We ran TASK on r2SCAN geometries on Mo-doped cubic SrTiO3 (Pm-3m) with 12.5% of the Ti sites substituted (2.1×10²¹ cm⁻³) (periodically doped with neutral impurities, r2SCAN cell parameters from before doping, excluding SOC) (remark: not checked against measurements; its carriers are neither clearly free nor bound) and found that its first moment of the minority-spin Mo d-derived conduction-band level, measured from the VBM is 4.69 eV, its bottom of the minority-spin Mo d level in the conduction band above the valence band edge is 4.51 eV, its minority-spin Mo d CB-resonance top, E − E_VBM is 4.87 eV, its occupation of the minority-spin Mo d state in the CB is 0.0 % and its fraction on the molybdenum atom of the minority-spin Mo d level in the conduction band is 28 %.